NaSbO2(OH)2 (P-1) was studied in r2SCAN+rVV10, where its calculated least direct gap equals 3.44 eV.

SmGaO3 (R-3c) was studied in HSE06 (remark: 4f levels left out), where its calculated band gap equals 5.84 eV.

AgCrSe2 (R3m) (pair: Ag Cr) was studied in a learned potential, where its cost of the cheapest exchange of two atoms by a learned potential, in cells that it relaxed and DFT didn't equals 2.39 eV and its height of the lowest other order in the smallest cells, or in any if it lies clearly below the crystal, by a learned potential, in cells that it relaxed and DFT didn't equals 223 meV per atom.

The (1 0 -1) surface plane of Ta4BeSi3As4 (Pm) was studied in r2SCAN, where its surface energy equals 1.49 J/m².